Computed values

At the PBEsol+D3 level, Rb12IClBr10 [C2/m] (remark: doubtful: it includes the strain energy of another functional's geometry) shows an energy of mixing ΔE$_{mix}$ (reference states: Rb$_{6}$ClBr$_{5}$ and Rb$_{6}$IBr$_{5}$, both in space group C2/m) of -0.424 meV per atom.